Calculated properties

[PBEsol at r2SCAN's lattice] alpha-alumina [R3̄c, #167], C_O center, charge +2, C1 symmetry, local vibrational mode: the only one (remark: its lab check passed, but had no case like this; may lie within the host's longitudinal optical band): harmonic wavenumber = 904 cm-1
[rev-vdW-DF2] otherwise H-covered Si(001)-2×1, band of the umbrella of GeH3 bonded to Ge (mixed with the umbrella of GeH3 bonded to Si; one mode per cell) at the reacting site after the step Ge2H6(g) → GeH3* + GeH3* (at neighbouring atoms of two dimers in one row (bare Si and bare Ge)), 2.4 nm² cell (remark: the product may have lower forms): harmonic wavenumber = 736 cm-1
[ωB97X-D3(BJ)] gaseous PHCl2⁻, doublet, anion of: dichlorophosphine: harmonic wavenumber (mode 1 of 6 in ascending order) = 40 cm-1, harmonic wavenumber (mode 2 of 6 in ascending order) = 183 cm-1, harmonic wavenumber (mode 3 of 6 in ascending order) = 211 cm-1, harmonic wavenumber (mode 4 of 6 in ascending order) = 249 cm-1, harmonic wavenumber (mode 5 of 6 in ascending order) = 984 cm-1, harmonic wavenumber (mode 6 of 6 in ascending order) = 2487 cm-1
[ωB97X-D3(BJ)] gaseous CuO2⁺, quintet, rearranged, cation of: copper dioxide: harmonic wavenumber (mode 1 of 4 in ascending order) = 59 cm-1, harmonic wavenumber (mode 2 of 4 in ascending order) = 62 cm-1, harmonic wavenumber (mode 3 of 4 in ascending order) = 165 cm-1, harmonic wavenumber (mode 4 of 4 in ascending order) = 1720 cm-1
[ωB97X-D3(BJ)] gaseous H2CN, name: methaniminyl radical: harmonic wavenumber (mode 1 of 6 in ascending order) = 941 cm-1, harmonic wavenumber (mode 2 of 6 in ascending order) = 1013 cm-1, harmonic wavenumber (mode 3 of 6 in ascending order) = 1385 cm-1, harmonic wavenumber (mode 4 of 6 in ascending order) = 1755 cm-1, harmonic wavenumber (mode 5 of 6 in ascending order) = 3012 cm-1, harmonic wavenumber (mode 6 of 6 in ascending order) = 3080 cm-1
[DFT (PBEsol)] α-cristobalite SiO₂(101) surface with 4.9 single silanol groups per nm², band of the bend of OH bonded to Si (the higher in wavenumber of 2 such; one mode per cell) at the reacting site after the step O-H* + SiH3(NiPr2) → O-SiH3* + HNiPr2, lateral cell size 1.6 nm² (remark: such values missed their lab check in r2SCAN+rVV10; the product may have lower forms; less sure, as it couples to atoms that were held): harmonic wavenumber = 895 cm-1
[PBEsol at r2SCAN's lattice] zircon-type hafnium silicate, Hᵢ-Si_Hf pair, charge +1, C1 symmetry, local vibrational mode: the 3rd highest of 3, a bend or wag of H across its bond to O, in a phonon gap (remark: its lab check passed, but had no case like this): harmonic wavenumber = 797 cm-1
[ωB97X-D3(BJ)] gaseous Bi(OH)⁺, doublet, cation of: hydroxobismuth: harmonic wavenumber (mode 1 of 3 in ascending order) = 682 cm-1, harmonic wavenumber (mode 2 of 3 in ascending order) = 756 cm-1, harmonic wavenumber (mode 3 of 3 in ascending order) = 3802 cm-1
[HSE06 at r2SCAN's lattice] 4H-silicon carbide, Hᵢ-Ti_Si pair, 4H polytype, charge -1, Cs symmetry, local vibrational mode: the 3rd highest of 3: harmonic wavenumber = 1267 cm-1
[r2SCAN+rVV10] β-Si₃N₄(0001) with surface densities of 6.0 nm⁻² for NH₂ and 6.0 nm⁻² for NH, band of the scissor of NH2 bonded to two Si (one mode per cell) at the reacting site before the step N-MoF5* + N2H4 → N-MoF4(NHNH2)* + HF (earlier: MoF6 binds at N-H and loses F as HF; one surface proton had also moved), lateral cell size 1.5 nm² (remark: such values missed their lab check in r2SCAN+rVV10): harmonic wavenumber = 1585 cm-1, harmonic wavenumber with D in place of H = 1153 cm-1
[DFT (PBEsol)] GaN(0001), with H on three in four of the top Ga atoms, band of the bend of GaH bonded to three N (9 modes per cell), lateral cell size 1.0 nm² (remark: the slab has an unscreened polarization field): harmonic wavenumber (intensity-weighted mean) = 526 cm-1
[ωB97X-D3(BJ)] gaseous RhOF, name: fluorooxorhodium: harmonic wavenumber (mode 1 of 4 in ascending order) = 134 cm-1, harmonic wavenumber (mode 2 of 4 in ascending order) = 137 cm-1, harmonic wavenumber (mode 3 of 4 in ascending order) = 600 cm-1, harmonic wavenumber (mode 4 of 4 in ascending order) = 958 cm-1